DFT results

## β-Ga2O3 (C2/m), Be on Ga's site next to a vacancy of O, charge +1, on the O site with 3 Ga at 1.84 to 1.94 Å and the Ga site with 4 O at 1.84 to 1.87 Å, atom: Be with 3 O at 1.56 to 1.58 Å, part of the defect
HSE06 ΔSCF on r2SCAN geometries results
remark: such values missed their lab check, which had only other elements
Be 1s XPS chemical shift vs. Be on the Ga site (q = -1): 0.85 eV